Computed values

[GGA-PBEsol] interstitial C at the asymmetric 52.2° grain boundary (3 -4 0)/(2 -11 10) (Σ75) in bcc Mo, site ranked 57 of 140 from the most stable by a learned potential, 0.67 solute atoms per nm² (remark: not checked against measurements): segregation energy E_seg, referenced to the lowest-energy site in bulk Mo (negative means segregation is favorable) = -1.15 eV